formula, symmetry, case, theory, remark, result
α-cristobalite SiO2(101) with 4.9 single silanols per nm², -, "band of the O-H stretch of weakly hydrogen-bonded OH bonded to Si (the higher in wavenumber of 2 such; 2 modes per cell) at the reacting site before the step O-HfCl3* + N2H4 → O-HfCl2(NHNH2)* + HCl (earlier: HfCl4 binds at O-H and loses Cl as HCl), 1.6 nm² cell", PBEsol, "not checked against measurements; rough, from few k-points", "absolute IR intensity A per cell (E ∥ surface, both directions summed) 650 km/mol"
"dangling bond on an N atom bonded to three Ga, near the Al₂O₃–GaN(0001) interface", -, "distance from interface 2 1.3 Å, within GaN, (0001̄) N-face in contact with Al₂O₃", HSE06, one site in one model; this method missed its lab check, "isotropic HFCC (14N) of the atom with the largest spin population, charge state 0 33.7 MHz"
rock-salt TaC, Fm-3m, Mg on Ta's site, r2SCAN, not checked against measurements, "trace of the relaxation volume tensor -0.3 Å^3; rate of change of formation energy with (001) in-plane biaxial tensile strain 9 meV/%; slope of defect formation energy vs. axial tensile strain, uniaxial stress in the [100] direction 4 meV/%"
gas-phase reaction SiCl(CH3)3 + SiH3OH → Si(CH3)3(OSiH3) + HCl, -, "second reactant: a molecular model of a lone silanol, in its smallest model; surface modeled: silica", ωB97M-V//ωB97X-D3(BJ), -, "κ_Eckart (highest TS, 100 °C) 1; κ_Eckart (highest TS, 200 °C) 1; κ_Eckart (highest TS, 300 °C) 1; κ_Eckart (highest TS, 400 °C) 1"
Al(acac)(CH3)2 adsorbed on Ni(111), -, acac: acetylacetonate, rev-vdW-DF2, "some starts fell apart, so it may be short-lived", "shortest C-Ni distance (adsorbate C, surface Ni) 2.02 angstrom; shortest O-Ni distance (adsorbate O, surface Ni) 2.02 angstrom; d_max(Al-C) within the adsorbate 1.97 angstrom; longest intra-adsorbate C-C bond length 1.51 angstrom; length of the Al–O bond in the adsorbed state 1.86 angstrom; d_max(C-O) within the adsorbate 1.40 angstrom"
aluminium nitride, -, "nitrogen-site vacancy next to a substitutional oxygen impurity at the nitrogen site, charge +1, spin 1/2, about Cs symmetry, nucleus: Al with 3 N at 1.85 to 1.86 Å and 1 O at 1.90 Å, 3.19 Å from the atom with the most spin", r2SCAN on HSE06 geometries, -, ²⁷Al C_Q 13.8 MHz; atomic spin population (Voronoi partitioning) 0.006 electrons
beta-trisilicon tetranitride, -, "substitutional germanium impurity at the silicon site next to a substitutional carbon impurity at the silicon site, charge 0, atom: N with 1 C at 1.50 Å, 1 Si at 1.76 Å and 1 Ge at 1.84 Å, 1.5 Å from the defect", r2SCAN ΔSCF, such values missed their lab check, N 1s BE shift referenced to the same crystallographic site in the pristine host 0.57 eV; N 1s BE shift referenced to the mean over N sites in the pristine host 0.26 eV; initial-state N 1s binding-energy shift with respect to the corresponding site in the pristine crystal 0.89 eV; screening contribution to the N 1s binding-energy shift with respect to the corresponding site in the pristine crystal -0.32 eV
Si(111) with one H on each top Si atom, -, "etch step Cl2(g) → Cl (on a further Si) + Cl (on a further Si), with the surface's Si-Si and Si-Si parted (the first reaction of Cl2 near the Ge-Si back bond of (*Si)GeCl3), surface unit cell of 1.15 nm²", transition-state theory on HSE06-D3(BJ)//r2SCAN+rVV10, r2SCAN+rVV10 missed its lab check on barriers; another bond may react more easily; its electronic state is in doubt, "log10 of the reaction rate per free site (s⁻¹) from the gas at 1 Torr and 25 °C -9.7; log10 of the reaction rate per free site (s⁻¹) from the gas at 1 Torr and 250 °C -4.6; log10 of the reaction rate per free site (s⁻¹) from the gas at 1 Torr and 600 °C -1.7; lg(k/s⁻¹) at 25 °C, reactant already adsorbed -4.1; lg(k/s⁻¹) at 250 °C, reactant already adsorbed 2.7; lg(k/s⁻¹) at 600 °C, reactant already adsorbed 6.4"
polar orthorhombic Hf₀.₅Zr₀.₅O₂ (No. 29) with 3.12% of the anions replaced by N and 1.56% of the O sites vacant to balance charge, -, "relaxed lattice parameters and positions (zero stress), one Hf₁₆Zr₁₆O₆₁N₂ SQS, no configurational averaging", HSE06, not checked against measurements, arithmetic mean of the Voigt and Reuss bulk moduli 219 GPa; VRH shear modulus 110 GPa
beta-gallia, -, "substitutional antimony impurity at the gallium site, direction-averaged, octahedral Ga position, defect charge +2, N_defect = 1 x 10^20 cm^-3, carrier scattering of phonons omitted", PBEsol (partly with r2SCAN force constants) + T-matrix and Boltzmann transport, the same calculation in r2SCAN missed its lab check on dopants that give free carriers; the defect's scattering is probably a little low, κ_L at 200 K 24.6 W/mK; κ_L at 400 K 11.4 W/mK; κ_L at 600 K 7.52 W/mK
the gas-phase dissociation Rh(Me-amd)(CO)2⁺ → Rh(Me-amd)(CO) + CO⁺, -, "Me-amd: N,N'-dimethylacetamidinato", ωB97M-V//ωB97X-D3(BJ), not checked against measurements, dissociation energy (T = 0 K) 9.07 eV
"CH₃CHCH₂ on Si-terminated RhSi(011) (MnP prototype, axes b < a < c)", -, -, optB88-vdW//rev-vdW-DF2, the same calculation in rev-vdW-DF2 missed its lab check on binding energies, "harmonic ΔG_ads at 200 °C, 10 Pa 0.33 eV; harmonic ΔG_ads at 300 °C, 10 Pa 0.61 eV; harmonic ΔG_ads at 400 °C, 10 Pa 0.88 eV"
"SiF₄ on Si₀.₅Ge₀.₅(100)-(2×1):H, one H on every dimer atom", -, "non-dissociative adsorption, θ = 0.82 nm⁻²", rev-vdW-DF2//r2SCAN+rVV10, not checked against measurements; one random arrangement of the alloy, adsorbate binding energy E_b (more negative = stronger binding) -0.19 eV
the gas-phase dissociative ionization e⁻ + AlCl2(NEtMe) → AlCl2 + NEtMe⁺ (rearranged) + 2 e⁻, -, -, ωB97M-V//ωB97X-D3(BJ), not checked against measurements, "E_th (thermochemical, 0 K) 9.21 eV"
HfSiO4, I41/amd, "interstitial H, charge -1, C2h symmetry, local vibrational mode: the highest of 2", RPBE at r2SCAN's lattice, "rough, as the stretch pulls hard on its neighbours", harmonic frequency 2189 cm^-1
intergranular diffusion of nitrogen along the Σ5(310)[001] symmetrical tilt boundary of bcc molybdenum, -, -, r2SCAN, this method missed its lab check, E_segr vs the solute in its ground-state site in bulk Mo (<0 = bound) -1.88 eV